Simulation summary

Compound & Space group & System & Method & Remark & Result \\
\hline
tetragonal MgCd$_2$HgTe$_4$ & P$\bar{4}$2m & at a pressure of 4 GPa & HSE06 hybrid DFT & - & lowest optical phonon at the zone centre (negative if imaginary) 14.93 cm⁻¹ \\
trigonal Hf$_2$TiS$_6$ & P$\bar{3}$m1 & - & rVV10 & - & lowest optical phonon at the zone centre (negative if imaginary) -81.86 cm⁻¹ \\
monoclinic ZrSn$_2$Se$_6$ & C2/m & - & rVV10 & - & lowest optical phonon at the zone centre (negative if imaginary) 17.71 cm⁻¹ \\
Tl3TeBr & C2/m & on the lattice of Tl3TeCl & r2SCAN+rVV10 & - & lowest optical phonon at the zone centre (negative if imaginary) 14.76 cm⁻¹ \\
rhombohedral MgPb$_2$Sn$_2$Se$_5$ & R3m & - & PET-OMat-S (machine-learned potential) & - & lowest optical phonon at the zone centre (negative if imaginary) 29.13 cm⁻¹ \\
MgCdHgTe3 & P-4m2 & - & PET-OMAD-S (machine-learned potential) & - & lowest optical phonon at the zone centre (negative if imaginary) 14.61 cm⁻¹; mean lattice thermal conductivity at 300 K 1.025 W/(m K); lattice thermal conductivity across the c axis at 300 K 1.147 W/(m K); lattice thermal conductivity along the c axis at 300 K 0.780 W/(m K); mean lattice thermal conductivity at 300 K with a single isotope of each element 1.032 W/(m K) \\
tetragonal LaZnSi$_3$ & I$\bar{4}$m2 & - & MACE-MPA-0 (machine-learned potential) & - & lowest optical phonon at the zone centre (negative if imaginary) 80.48 cm⁻¹ \\
TiAl3-type TaPt$_3$ & - & - & PET-MAD-S 1.6 (machine-learned potential) & - & lowest optical phonon at the zone centre (negative if imaginary) 110.3 cm⁻¹ \\
Ca2CuN2 & C2/m & - & MACE-MPA-0 (machine-learned potential) & doubtful: it relaxed to a cell whose proportions differ from the given one's by over 8% & lowest optical phonon at the zone centre (negative if imaginary) 96.83 cm⁻¹ \\
monoclinic CdSbP & C2 & uniaxially strained by +1.5% along [100], zero transverse strain & DFT (PBEsol) & - & lowest optical phonon at the zone centre (negative if imaginary) 46.13 cm⁻¹ \\
RbAlIn2I6 & R3 & - & HSE06 hybrid DFT & - & lowest optical phonon at the zone centre (negative if imaginary) 23.01 cm⁻¹ \\
tetragonal SrTi$_2$C$_2$ & I4/mmm & - & DFT (PBEsol) & - & lowest optical phonon at the zone centre (negative if imaginary) 31.66 cm⁻¹ \\
monoclinic HgSn$_2$ZnTe$_4$ & C2/m & - & PET-OMat-S (machine-learned potential) & - & lowest optical phonon at the zone centre (negative if imaginary) 28.06 cm⁻¹ \\
alpha-TiCr$_2$ & - & uniaxially strained by +1% along [111], zero transverse strain & r2SCAN meta-GGA & - & lowest optical phonon at the zone centre (negative if imaginary) 232.0 cm⁻¹ \\
trigonal TiSi$_2$C$_3$ & P3m1 & - & DFT (PBEsol) & - & lowest optical phonon at the zone centre (negative if imaginary) 128.5 cm⁻¹ \\
Sr3SSe2 & P-3m1 & - & MACE-MPA-0+D3(BJ) (machine-learned potential) & - & lowest optical phonon at the zone centre (negative if imaginary) 79.24 cm⁻¹ \\
tetragonal Mg$_5$OSe$_4$ & I$\bar{4}$m2 & - & MACE-MPA-0+D3(BJ) (machine-learned potential) & - & lowest optical phonon at the zone centre (negative if imaginary) 44.18 cm⁻¹ \\
monoclinic Ti$_3$WAl$_4$ & C2 & - & DFT (PBEsol) & - & lowest optical phonon at the zone centre (negative if imaginary) 48.38 cm⁻¹ \\
orthorhombic Si$_4$GeSn$_3$ & Pmm2 & - & DFT (PBEsol) & - & lowest optical phonon at the zone centre (negative if imaginary) 61.13 cm⁻¹ \\
Ga2AsSb & Cm & - & DFT (PBEsol) & - & lowest optical phonon at the zone centre (negative if imaginary) 44.72 cm⁻¹ \\
orthorhombic YbWO$_4$ & Cmmm & - & DFT (PBEsol) & doubtful & lowest optical phonon at the zone centre (negative if imaginary) -70.54 cm⁻¹ \\
Ga8N5P3 & P3m1 & - & PET-OMat-S (machine-learned potential) & - & lowest optical phonon at the zone centre (negative if imaginary) 43.61 cm⁻¹ \\
orthorhombic Ba$_2$CaF$_6$ & Immm & - & SevenNet-0 (machine-learned potential) & - & lowest optical phonon at the zone centre (negative if imaginary) 69.91 cm⁻¹ \\
trigonal Ba$_3$Zr$_2$SnO$_9$ & P$\bar{3}$m1 & - & r2SCAN meta-GGA & - & lowest optical phonon at the zone centre (negative if imaginary) 93.25 cm⁻¹; mean lattice thermal conductivity at 300 K 7.101 W/(m K); lattice thermal conductivity across the c axis at 300 K 7.051 W/(m K); lattice thermal conductivity along the c axis at 300 K 7.200 W/(m K); mean lattice thermal conductivity at 300 K with a single isotope of each element 7.155 W/(m K) \\